Simulation summary

PBE+D3(BJ) predicts that 3C-SiC (space group F-43m) has a ΔE relative to P3m1 of -1.26 meV per atom.